Computed values

- diffusion of the interstitial B along the Σ7 (321)[-111] symmetric tilt grain boundary in CsCl-type NiAl: r2SCAN meta-GGA (remark: not checked against measurements) E_segr vs the same defect in bulk NiAl (<0 = bound) -2.80 eV